Compound	Symmetry	Case	Functional	Remark	Smallest-magnitude principal value of the ²⁹Si hyperfine tensor [MHz]	Intermediate-magnitude principal value of the ²⁹Si hyperfine tensor [MHz]	Silicon-29 hyperfine interaction along the principal axis of strongest coupling [MHz]
4H-SiC	P63mc	interstitial Ru, 4H polytype, charge -1, spin 1/2, about C1 symmetry, nucleus: Si with 3 C at 1.85 to 1.96 Å and 1 Ru at 2.16 Å, 2.16 Å from the atom with the most spin	HSE06	the isotropic part lacks core polarization	-25.8	-29.0	-42.3